tetragonal CaSn₂S₃(110) surface [I4/mmm], 8.6 Å thin film | PET-OMAD-S (machine-learned potential) | surface energy γ 0.3 J/m²
Au5Ag6Cu [Immm] | DFT-LDA | DOS near EF (about ±0.4 eV) 0.268 states/eV per atom